Calculations on Cl on O's site next to Mg on Zr's site in monoclinic ZrO2 [P21/c] (charge -2, spin 1/2, on the O site with 3 Zr at a mean 2.09 Å, about C1 symmetry, nucleus: Cl with 1 Mg at 2.35 Å and 2 Zr at 2.48 to 2.53 Å, part of the defect, 2.48 Å from the atom with the most spin) with r²SCAN on HSE06 geometries yield a ³⁵Cl quadrupole coupling constant of 9.00 MHz and a spin density integrated over the atom's Voronoi cell of 0.010 electrons.